Computed values

We ran ωB97M-V//ωB97X-D3(BJ) on an intermediate minimum on the potential energy surface for the gas-phase ligand exchange NbF$_{5}$ + BH$_{3}$ → NbHF$_{4}$ + BH$_{2}$F (singlet, with both the old and the new bonds) (remark: not checked against measurements) and found that its enthalpy at 298 K with respect to the infinitely separated reactants is -53.8 kJ/mol. We ran ωB97M-V//ωB97X-D3(BJ) on the reactant complex (RC) for the abstraction ScCl$_{3}$(g) + H(g) → ScCl$_{2}$(g) + HCl(g) (doublet) (remark: not checked against measurements) and found that its enthalpy at 298 K with respect to the infinitely separated reactants is -11.9 kJ/mol. We ran PW6B95-D3(BJ)//ωB97X-D3(BJ) on the pre-reaction complex of the gas-phase reaction Al(CH$_{3}$)$_{3}$ + Si(O)(OSiH$_{3}$)$_{2}$ → Al(OSi(CH$_{3}$)(OSiH$_{3}$)$_{2}$)(CH$_{3}$)$_{2}$ (singlet; second reactant: a molecular model of a silanone, which is an Si=O; surface modeled: silica) (remark: not checked against measurements) and found that its enthalpy at 298 K with respect to the infinitely separated reactants is -30.3 kJ/mol. We ran PBE0-D3(BJ)//ωB97X-D3(BJ) on the product complex of the gas-phase ligand exchange Ir(acac)(cod) + SiH2Cl2 → Ir(cod)Cl + SiH2ClOC(CH3)(CHC(CH3)(O)) (singlet; acac: acetylacetonate, cod: 1,5-cyclooctadiene) (remark: not checked against measurements) and found that its enthalpy at 298 K with respect to the infinitely separated reactants is -42.3 kJ/mol. We ran ωB97M-V//ωB97X-D3(BJ) on an intermediate of the gas-phase ligand exchange MoO2Br2 + BH3 → MoH(O)2Br + BH2Br (singlet, whose only reacting bonds are the old Mo-Br and the new Mo-H, off the path) (remark: not checked against measurements) and found that its enthalpy at 298 K with respect to the infinitely separated reactants is -79.9 kJ/mol. When the pre-reaction complex for the gas-phase reaction Mo(CO)5 + SiH3OH → MoH(OSiH3)(CO)5 (singlet; second reactant: a molecular model of a lone silanol, in its smallest model; surface modeled: silica) is calculated with PW6B95-D3(BJ)//ωB97X-D3(BJ) (remark: not checked against measurements), the enthalpy at 298 K with respect to the infinitely separated reactants is -76.0 kJ/mol. When the reactant complex of the gas-phase reaction Si(CH3)3(N(CH3)2) + Si(NH2)(OSiH3)3 → Si(CH3)3(NH2) + Si(OSiH3)3(N(CH3)2) (singlet; second reactant: a molecular model of an amino group on oxide; surface modeled: silicon oxynitride) is calculated with PBE0-D3(BJ)//ωB97X-D3(BJ) (remark: not checked against measurements), the enthalpy at 298 K with respect to the infinitely separated reactants is -34.4 kJ/mol. When the reactant complex of the gas-phase reaction WCl5 + B(OH)(OSiH3)2 → W(OB(OSiH3)2)Cl4 + HCl (doublet; second reactant: a molecular model of boron's hydroxyl; surface modeled: silica) is calculated with PBE0-D3(BJ)//ωB97X-D3(BJ) (remark: not checked against measurements; strong spin-orbit coupling is left out), the enthalpy at 298 K with respect to the infinitely separated reactants is -54.4 kJ/mol. When the initial complex formed between RhF$_{6}$ and HI in the gas phase before protolytic cleavage to RhF$_{5}$I and HF (quartet) is calculated with PBE0-D3(BJ)//ωB97X-D3(BJ) (remark: not checked against measurements), the enthalpy at 298 K with respect to the infinitely separated reactants is -94.1 kJ/mol. We ran ωB97M-V//ωB97X-D3(BJ) on the reactant complex of the gas-phase reaction Hf(CH3O)3Cp + Si(OH)(NH2)3 → Hf(OSi(NH2)3)(CH3O)2Cp + CH3OH (singlet; second reactant: a molecular model of a silanol on nitride; surface modeled: silicon nitride) (remark: not checked against measurements) and found that its enthalpy at 298 K with respect to the infinitely separated reactants is -59.6 kJ/mol. When the gas-phase adduct of Pt(CH$_{3}$)$_{2}$ with SiH$_{2}$Cl$_{2}$ preceding oxidative addition to form PtH(SiHCl$_{2}$)(CH$_{3}$)$_{2}$ (singlet) is calculated with r²SCAN-D4//ωB97X-D3(BJ) (remark: not checked against measurements), the enthalpy at 298 K with respect to the infinitely separated reactants is -85.6 kJ/mol. We ran PBE0-D3(BJ)//ωB97X-D3(BJ) on the exit-channel complex of the gas-phase MoO$_{2}$F$_{2}$ + Al(CH$_{3}$)$_{2}$Cl → MoO$_{2}$ClF + Al(CH$_{3}$)$_{2}$F ligand exchange (singlet) (remark: not checked against measurements) and found that its enthalpy at 298 K with respect to the infinitely separated reactants is -111.8 kJ/mol. When the product complex of the gas-phase ligand exchange Pt(MeCp)(CH3)3 + AlCl3 → Pt(MeCp)(CH3)2Cl + Al(CH3)Cl2 (singlet) is calculated with PBE0-D3(BJ)//ωB97X-D3(BJ) (remark: not checked against measurements), the enthalpy at 298 K with respect to the infinitely separated reactants is -65.7 kJ/mol. We ran PW6B95-D3(BJ)//ωB97X-D3(BJ) on the reactant complex of the gas-phase abstraction Ru(Me-amd)2(CO)2 + H → Ru(CH3NC(CH3)NCH2)(Me-amd)(CO)2 + H2 (doublet; Me-amd: N,N'-dimethylacetamidinate) (remark: not checked against measurements) and found that its enthalpy at 298 K with respect to the infinitely separated reactants is -1.6 kJ/mol. We ran r²SCAN-D4//ωB97X-D3(BJ) on the reactant complex (RC) for the ligand-exchange reaction AlCl3 + SiH2I2 → AlCl2I + SiH2ClI in the gas phase (singlet state) (remark: not checked against measurements) and found that its enthalpy at 298 K with respect to the infinitely separated reactants is -42.3 kJ/mol. We ran ωB97M-V//ωB97X-D3(BJ) on the pre-reaction complex of the gas-phase reaction MoCl$_{5}$ + SiH$_{3}$OSiOSiH$_{3}$ → Mo(SiCl(OSiH$_{3}$)$_{2}$)Cl$_{4}$ (doublet; second reactant: a molecular model of a twofold Si, which is a silylene; surface modeled: silica) (remark: not checked against measurements) and found that its enthalpy at 298 K with respect to the infinitely separated reactants is -59.0 kJ/mol. We ran r²SCAN-D4//ωB97X-D3(BJ) on the entrance-channel complex of the gas-phase TaF$_{5}$ + SiH$_{3}$ → TaF$_{4}$ + SiH$_{3}$F abstraction (doublet) (remark: not checked against measurements; strong spin-orbit coupling is left out) and found that its enthalpy at 298 K with respect to the infinitely separated reactants is -23.4 kJ/mol. We ran ωB97M-V//ωB97X-D3(BJ) on the product complex of the gas-phase ligand exchange Mo(CH2CHCH2)Cp(CO)2 + Si2H6 → MoHCp(CO)2 + CH2CHCH2SiH2SiH3 (singlet) (remark: not checked against measurements) and found that its enthalpy at 298 K with respect to the infinitely separated reactants is 0.1 kJ/mol. We ran r²SCAN-D4//ωB97X-D3(BJ) on the pre-reaction complex of the gas-phase ligand exchange Pt(CH$_{2}$CHCH$_{2}$)$_{2}$ + Zn(C$_{2}$H$_{5}$)$_{2}$ → Pt(CH$_{2}$CHCH$_{2}$)(C$_{2}$H$_{5}$) + Zn(CH$_{2}$CHCH$_{2}$)(C$_{2}$H$_{5}$) (singlet) (remark: not checked against measurements) and found that its enthalpy at 298 K with respect to the infinitely separated reactants is -39.5 kJ/mol. We ran PW6B95-D3(BJ)//ωB97X-D3(BJ) on the reactant complex (RC) for the abstraction MoO$_{2}$Br$_{2}$(g) + H(g) → MoO$_{2}$Br(g) + HBr(g) (doublet) (remark: not checked against measurements) and found that its enthalpy at 298 K with respect to the infinitely separated reactants is -23.9 kJ/mol. When the reactant complex of the gas-phase reaction Al(CH3CH(CH3)O)(CH3)2 + HOSiH2OSiH2OH → Al(OSiH2OSiH2OH)(CH3CH(CH3)O)(CH3) + CH4 (singlet; second reactant: a molecular model of a pair of neighbouring silanols; surface modeled: silica) is calculated with PW6B95-D3(BJ)//ωB97X-D3(BJ) (remark: not checked against measurements), the enthalpy at 298 K with respect to the infinitely separated reactants is -124.0 kJ/mol. We ran PBE0-D3(BJ)//ωB97X-D3(BJ) on the reactant complex of the gas-phase reaction Ru(C2H5)Cp(CO) + Si(NH2)4 → RuH(NHSi(NH2)3)(C2H5)Cp(CO) (singlet; second reactant: a molecular model of an amino group; surface modeled: silicon nitride) (remark: not checked against measurements) and found that its enthalpy at 298 K with respect to the infinitely separated reactants is -59.1 kJ/mol. We ran ωB97M-V//ωB97X-D3(BJ) on the post-reaction complex of the ligand exchange RhCl3 + AlH(CH3)2 → RhHCl2 + Al(CH3)2Cl in the gas phase (singlet state) (remark: not checked against measurements; a ground state's spin is unsure) and found that its enthalpy at 298 K with respect to the infinitely separated reactants is -413.5 kJ/mol. We ran PW6B95-D3(BJ)//ωB97X-D3(BJ) on the exit-channel complex of the gas-phase AlH(CH$_{3}$)$_{2}$ + Al(C$_{2}$H$_{5}$)$_{3}$ → AlH(C$_{2}$H$_{5}$)(CH$_{3}$) + Al(C$_{2}$H$_{5}$)$_{2}$(CH$_{3}$) ligand exchange (singlet) (remark: not checked against measurements) and found that its enthalpy at 298 K with respect to the infinitely separated reactants is -124.6 kJ/mol.